formula & space group & system & functional & remark & result \\
\hline
CaNi$_2$O$_5$(100) slab & Pmmn & 3.6 Å film & r2SCAN+rVV10 & - & maximum atom-resolved spin moment 0.690 Bohr magnetons \\
Sr2MgBi2 & Cmc21 & (110) surface, 9.4 Å film & PET-MAD-S 1.6 (machine-learned potential) & - & surface formation energy 0.78 J/m^2 \\
Co2Pd3Ni4 & C2/m & - & r²SCAN & - & theoretical E$_g$ 0.00 eV \\
Ti$_3$S(010) slab & Cmcm & 9.2 Å film & r²SCAN & - & surface formation energy 2.17 J/m^2 \\
Sc$_2$GaAlN$_4$ & C2/m & neutral antisite Al on the Sc sublattice, 32-atom cell, from the pure elements & r2SCAN+SOC & - & formation energy E$_f$ 1.73 eV \\
Ba$_4$Ga$_2$O & P2$_1$/m & Si-on-Ga substitution (7-fold site), 1 in 8 & r²SCAN & - & density of states within about 0.4 eV of the Fermi energy 0.681 states/eV per atom \\
InAl$_4$P$_4$As & R3m & neutral vacancy on the In sublattice, 40-atom cell & HISS & doubtful & net magnetic moment of the simulation cell (spin only) 0.500 Bohr magnetons; maximum atom-resolved spin moment 0.491 Bohr magnetons \\
RuCo$_4$Ni(110) slab & Amm2 & 6.4 Å film & GGA-PBEsol & - & density of states within about 0.2 eV of the Fermi energy 1.449 states/eV per atom; DOS spin polarization near E$_F$ -34.80 %; maximum atom-resolved spin moment 1.858 Bohr magnetons \\
MnAu$_3$Cu$_4$ & Pmma & Zn-on-Mn substitution, 1 in 4 & GGA-PBEsol & - & ΔE$_{sub}$ -0.68 eV \\
RuCu$_2$Al$_3$(101) slab & P4/mmm & 14.2 Å film & HSE & doubtful: it includes the strain energy of another functional's geometry & surface formation energy 2.03 J/m^2 \\
Sr3Ca3V4O14 & Cmmm & - & BEEF-vdW & - & theoretical E$_g$ 0.00 eV \\
Sc$_6$As$_2$Se$_3$S & C2 & - & r²SCAN & - & avg. distance from Se to its 6 NNs 2.762 angstrom; avg. distance from S to its 6 NNs 2.639 angstrom \\
Nb$_2$Cu$_3$Al(10$\bar{1}$0) slab & P6$_3$/mmc & 12.8 Å film & r²SCAN & - & theoretical E$_g$ 0.00 eV \\
K$_2$CdSiTe$_4$ & - & film, in (100) orientation,, about 13 Å thick (on the ordered crystal's own axes), with Se for the outermost Te & GGA-PBEsol & - & theoretical minimum vertical band gap 1.515 eV \\
Ni$_3$B (trinickel boride) & Cmcm & (100) surface plane, 5.4 Å film & HSE & - & work function Φ 4.91 eV \\
ZnAlNO & Pca2$_1$ & - & HSE & - & unit cell dimension a 5.485 angstrom; lattice constant b 6.323 angstrom; lattice parameter c 5.097 angstrom; theoretical density 4.598 g/cc; average nearest-neighbor distance ⟨d$_{NN}$⟩ 1.869 angstrom; shortest interatomic contact 1.822 angstrom \\
YCd$_2$BiO$_6$ & R3 & W-on-Bi substitution, 1 in 4 & HSE & doubtful: the run may have ended in a false, metastable or unconverged electronic or spin state & theoretical width of the largest electronic gap close to E$_F$ 2.340 eV; theoretical electronic gap between occupied and empty levels 0.000 eV \\
Ge$_2$SnSiO$_8$ & Imm2 & - & HSE06@PBE & - & theoretical E$_g$ 3.62 eV \\
Na3TeF & Pm-3m & S substituting for Te, 1 in 8 & r2SCAN+D4 & doubtful: it includes the strain energy of another functional's geometry & ΔE$_{sub}$ -0.16 eV \\
MnNi$_5$(10$\bar{1}$0) slab & P$\bar{6}$2m & 3.7 Å film & r²SCAN & - & magnetic moment per atom 1.32 Bohr magnetons per atom \\
Zr$_3$NbCo$_8$ & R3m & - & PET-OMat-S (machine-learned potential) & - & formation energy -0.28 eV atom⁻¹ \\
Sc5GeSe5 & C2/m & (100) surface, 11.4 Å film & r²SCAN & - & density of states within about 0.2 eV of the Fermi energy 0.350 states/eV per atom \\
ordered Hf$_2$Ge$_{0.5}$Si$_{0.5}$(100) slab & I422 & 13.1 Å film & r²SCAN & - & theoretical E$_g$ 0.00 eV \\
La$_2$InBi$_5$ & Cmmm & Sn-on-In substitution, 1 in 4 & PET-OMat-S (machine-learned potential) & - & ΔE$_{sub}$ -0.08 eV \\